Calculated properties

Q: What does PBE give for a neutral Nb monovacancy (next to 1 C and 5 N) in Nb4CN3 [Cm, monoclinic] (supercell of 24 atoms)?
A: The density of states within about 0.4 eV of the Fermi energy is 0.362 states/eV per atom.